Simulation summary

According to PBEsol, Cu (fcc) sigma-7 (321)[-111] symmetric tilt grain boundary with Mn solute (solute concentration at the boundary of 1 atom/0.96 nm²) (remark: only its sign in r2SCAN was checked against measurements) has a Rice-Wang change in the work of separation per solute atom (negative if embrittling) (solute at its most stable site on either fracture surface) of 0.37 eV. According to PBEsol, O impurity at the bcc Mo Σ7 (321)[-111] symmetric tilt GB (solute concentration at the boundary of 1 atom/0.93 nm²) (remark: only its sign in r2SCAN was checked against measurements) has a Rice-Wang change in the work of separation per solute atom (negative if embrittling) (solute left where the cleavage finds it) of -1.42 eV. According to r2SCAN, O at the (21-31) twin boundary in hcp Ru (one solute atom per 0.93 nm²) (remark: only its sign was checked against measurements; the host has moments that may be an artifact) has a Rice-Wang change in the work of separation per solute atom (negative if embrittling) (solute left where the cleavage finds it) of -2.27 eV and a change in the work of separation per area (solute left where the cleavage finds it) of -0.39 J/m².